Simulation summary

tetragonal CaIr2Al3 (P4/mmm)
functional: r2SCAN
ρ: 8.527 g cm⁻³
average nearest-neighbor distance ⟨dNN⟩: 2.665 Å
a-axis lattice constant: 2.971 Å
c: 11.15 Å
mean Ir-site bond distance (CN = 8): 2.606 Å

TlAlPAs (Cm)
functional: HSE06
ρ: 5.636 g cm⁻³
average nearest-neighbor distance ⟨dNN⟩: 2.450 Å
a-axis lattice constant: 13.68 Å
b: 4.127 Å
c: 7.147 Å
cell angle beta (conventional cell): 99.91 deg

rhombohedral Al6BSb7 (R3m)
functional: r2SCAN
ρ: 4.352 g cm⁻³
average nearest-neighbor distance ⟨dNN⟩: 2.588 Å
a-axis lattice constant: 4.283 Å
c: 73.83 Å
mean radius of the first coordination shell around the antimony site: 2.627 Å

trigonal SrZrP2O8 (P-3m1)
functional: HSE06
ρ: 3.599 g cm⁻³
average nearest-neighbor distance ⟨dNN⟩: 1.672 Å
a-axis lattice constant: 5.242 Å
c: 7.151 Å
mean Sr-site bond distance (CN = 12): 2.899 Å

clausthalite (PbSe), +2.4% biaxial strain in the (110) plane
functional: PBEsol
ρ: 8.115 g cm⁻³
average nearest-neighbor distance ⟨dNN⟩: 3.062 Å
min. Se–1NN distance: 3.062 Å
longest Se–X distance (X = first-shell neighbor): 3.125 Å
(110) out-of-plane strain: -1.728 %
lab value: unstrained PbSe (Fm-3m): density 8.15 g/cm³ (300 K)

Fr4ZnAs2 (R-3m)
functional: HSE06
ρ: 5.391 g cm⁻³
average nearest-neighbor distance ⟨dNN⟩: 3.146 Å
a-axis lattice constant: 6.411 Å
c: 28.75 Å
mean radius of the first coordination shell around the arsenic site: 2.317 Å

monoclinic LuInTa2O8 (Cm)
functional: r2SCAN
ρ: 7.446 g cm⁻³
average nearest-neighbor distance ⟨dNN⟩: 1.953 Å
a-axis lattice constant: 13.25 Å
b: 3.920 Å
c: 7.002 Å
cell angle beta (conventional cell): 107.0 deg

cubic Co8N (Fm-3m)
functional: r2SCAN
ρ: 8.736 g cm⁻³
average nearest-neighbor distance ⟨dNN⟩: 2.025 Å
a-axis lattice constant: 7.173 Å
mean radius of the first coordination shell around the cobalt site: 2.406 Å

Ru3Rh2Ag (P3m1)
functional: r2SCAN
ρ: 12.06 g cm⁻³
average nearest-neighbor distance ⟨dNN⟩: 2.643 Å
a-axis lattice constant: 2.698 Å
c: 13.47 Å
mean Rh-site bond distance (CN = 12): 2.711 Å

cubic BaThF6 (Fm-3m)
functional: r2SCAN
ρ: 3.547 g cm⁻³
average nearest-neighbor distance ⟨dNN⟩: 2.283 Å
a-axis lattice constant: 9.673 Å
mean Ba-site bond distance (CN = 6): 2.598 Å
lab value: BaThF6 (phase not stated): density 6.7 g/cm³

YNbO4 (Cmmm)
functional: HSE06
ρ: 5.188 g cm⁻³
average nearest-neighbor distance ⟨dNN⟩: 2.012 Å
a-axis lattice constant: 6.879 Å
b: 7.111 Å
c: 3.217 Å
mean Y-site bond distance (CN = 6): 2.238 Å
lab value: YNbO4 (C2/c): density 5.52 g/cm³

rhombohedral Mg2AgZn3 (R-3m)
functional: r2SCAN
ρ: 5.860 g cm⁻³
average nearest-neighbor distance ⟨dNN⟩: 2.731 Å
a-axis lattice constant: 5.139 Å
c: 13.10 Å
mean Ag-site bond distance (CN = 6): 2.640 Å

cubic ScLaAgCu (F-43m)
functional: r2SCAN
ρ: 6.522 g cm⁻³
average nearest-neighbor distance ⟨dNN⟩: 3.086 Å
a-axis lattice constant: 7.126 Å
mean Sc-site bond distance (CN = 8): 3.086 Å

orthorhombic In4AuSbAs4 (Imm2)
functional: r2SCAN
ρ: 6.219 g cm⁻³
average nearest-neighbor distance ⟨dNN⟩: 2.607 Å
a-axis lattice constant: 4.304 Å
b: 22.16 Å
c: 6.033 Å
mean interatomic distance between antimony and its 4 nearest neighbouring atoms: 2.768 Å

Zr2P2S (I4/mmm)
functional: r2SCAN
ρ: 3.002 g cm⁻³
average nearest-neighbor distance ⟨dNN⟩: 2.464 Å
a-axis lattice constant: 4.959 Å
c: 12.43 Å
mean P-site bond distance (CN = 4): 2.583 Å

IrPtGe (P-62m)
functional: r2SCAN
ρ: 16.82 g cm⁻³
average nearest-neighbor distance ⟨dNN⟩: 2.472 Å
a-axis lattice constant: 6.468 Å
c: 3.758 Å
mean Pt-site bond distance (CN = 11): 2.820 Å

ZnGa2Te4 (P-42m)
functional: r2SCAN
ρ: 5.547 g cm⁻³
average nearest-neighbor distance ⟨dNN⟩: 2.650 Å
a-axis lattice constant: 5.943 Å
c: 6.061 Å
mean Ga-site bond distance (CN = 4): 2.650 Å
lab value: ZnGa2Te4 (defect chalcopyrite, I-4): density 5.67 g/cm³ (structure type marked uncertain)

VMnIn (I4mm)
functional: r2SCAN
ρ: 8.357 g cm⁻³
average nearest-neighbor distance ⟨dNN⟩: 2.539 Å
a-axis lattice constant: 3.041 Å
c: 9.487 Å
mean In-site bond distance (CN = 14): 2.897 Å

orthorhombic RuIr2 (Cmcm)
functional: r2SCAN
ρ: 19.22 g cm⁻³
average nearest-neighbor distance ⟨dNN⟩: 2.681 Å
a-axis lattice constant: 8.176 Å
b: 4.721 Å
c: 4.346 Å
mean Ir-site bond distance (CN = 12): 2.705 Å

orthorhombic Rh2CdHg3 (Cmmm)
functional: r2SCAN
ρ: 14.16 g cm⁻³
average nearest-neighbor distance ⟨dNN⟩: 2.840 Å
a-axis lattice constant: 4.223 Å
b: 12.87 Å
c: 3.968 Å
mean Hg-site bond distance (CN = 12): 2.947 Å

orthorhombic AuInSSe (I2_12_12_1)
functional: PBEsol
ρ: 6.961 g cm⁻³
average nearest-neighbor distance ⟨dNN⟩: 2.490 Å
a-axis lattice constant: 5.848 Å
b: 5.871 Å
c: 11.75 Å
mean Au-site bond distance (CN = 4): 2.533 Å

BaCuF4 (P4/mbm)
functional: HSE06
ρ: 4.636 g cm⁻³
average nearest-neighbor distance ⟨dNN⟩: 2.025 Å
a-axis lattice constant: 5.940 Å
c: 5.622 Å
mean Ba-site bond distance (CN = 6): 2.678 Å

ZnSiO3 (Amm2)
functional: HSE06
ρ: 3.586 g cm⁻³
average nearest-neighbor distance ⟨dNN⟩: 1.698 Å
a-axis lattice constant: 2.885 Å
b: 5.432 Å
c: 8.360 Å
mean Si-site bond distance (CN = 4): 1.649 Å
lab value: ZnSiO3 (amorphous): density 3.86 g/cm³ (glass)

monoclinic Te4O4Se3S (Cm)
functional: r2SCAN+D3(BJ)
ρ: 5.763 g cm⁻³
average nearest-neighbor distance ⟨dNN⟩: 2.150 Å
a-axis lattice constant: 8.581 Å
b: 7.335 Å
c: 8.453 Å
cell angle beta (conventional cell): 114.0 deg